First-principles data

We ran VASP (PBE, rigid bands) on the H/Ge₁Si₂/H structure at 1.25E13 electrons/cm² and found that its Stark shift of the gap is 90 meV and its capacitance-equivalent thickness is 1.71 nm.
We ran VASP (PBE, rigid bands) on H|Si5|H at −0.7% strain with 8×10¹² holes per cm² and found that its Stark shift of the gap is -49 meV.